DFT results

[r2SCAN ΔSCF on r2SCAN+rVV10 geometries] clean (110) surface of RuAl, Ru atom (bonded to 4 O, and to 2 Al and 2 Ru of the surface) of intact adsorbed RuO4, coverage 1.00 per nm² (remark: its lab check passed, but had no case like this; partly dissociated, with a bond stretched by over 18%; at best metastable, as a reacted form is lower; less sure for a transition metal in a compound): core-level Ru 3d5/2 binding-energy shift (relative to the substrate's own line) = 0.92 eV, initial-state part of the Ru 3d5/2 shift (relative to the substrate's own line) = 1.11 eV, final-state (screening) part of the Ru 3d5/2 shift (relative to the substrate's own line) = -0.19 eV
[HISS] chlorine interstitial in low-density a-InGaZnO4 with a density of 4.75 g cm⁻³, at a site where it rests at charge -1 as a chloride ion, with Cl bonded to In at 2.60 Å, Ga at 2.67 Å, Fermi level at the conduction band minimum, against ½Cl2 (remark: a learned potential made the glass; not checked against measurements; one site in one model; includes a lasting rearrangement of the glass): formation energy (charge -1) = -1.86 eV
[DFT (PBEsol)] the FeB-type TiSi(010) / 7.7 O atoms per nm² / FeB-type TiSi(010) junction, listed from the bottom up, close-packed rows parallel (remark: the same calculation in r2SCAN missed its lab check; an idealized interface; the parted faces rebuild): work of separation (at the weakest cut) = 2.30 J/m²
[transition-state theory on rev-vdW-DF2//r2SCAN+rVV10] bare Pt(111), tetrakis(dimethylamido)hafnium adsorbed on a full inhibitor layer of acetylacetone (enol) (bound by Hacac → C5H7O2* + ½ H2; 2.4 per nm²), 1.67 nm² cell, gas at 10 Pa (remark: not checked against measurements; with estimated vibrations): log10 of the equilibrium fractional coverage by the intact molecule, ignoring reactions (250 °C) = -12.1
[PBEsol on r2SCAN geometries] GaP (space group F-43m), slip by 1/6[11-2] on (111), in the glide set, under 3% compressive strain along the plane's normal, counting the work against that constant stress (remark: not checked against measurements): unstable stacking fault energy (relaxed only along the normal) = 1563 mJ/m², fault energy after the whole slip (relaxed only along the normal) = 58.8 mJ/m²
[r2SCAN+rVV10] TiCl4 on bare TiO2 anatase (001), coverage 0.78 per nm², intact (remark: not checked against measurements; partly dissociated, with a bond stretched by over 18%; the real surface's reconstruction is left out; at best metastable, as a reacted form is lower in r2SCAN+rVV10; a bond of the surface opens): adsorption energy (negative if bound) = -3.55 eV
[DFT (r2SCAN)] In-Ga-Zn oxide (amorphous, 1:3:6 metal atomic ratio), O atom (neighbours Ga at 1.83 Å (which has 3 O), Ga at 2.04 Å (5 O), In at 2.17 Å (5 O), Zn at 2.39 Å (5 O); 3.08 Å from the defect) at an O vacancy (charge +1; the missing O was bonded to 2 Ga and 1 Zn; nearest metals Ga at 1.7 Å, Ga at 1.8 Å, Zn at 2.6 Å, Zn at 3.2 Å and Ga at 3.3 Å) (remark: not checked against measurements; a learned potential made the glass; this form is never the stable one in HSE06): isotropic ¹⁷O hyperfine coupling = -19.9 MHz, principal ¹⁷O hyperfine value (smallest in size) = -6.3 MHz, principal ¹⁷O hyperfine value (middle in size) = -6.7 MHz, principal ¹⁷O hyperfine value (largest in size) = -46.8 MHz
[r2SCAN-D4//PBE0-D3(BJ)] gas-phase reaction Sn(hfac)2 + H2O → Sn(OH)(hfac) + Hhfac, hfac: hexafluoroacetylacetonato (remark: not checked against measurements; the saddle lies below the separated products; the barrier from the reactants' complex may be much higher): activation enthalpy at 298 K (one step, from separated reactants) = 33.2 kJ/mol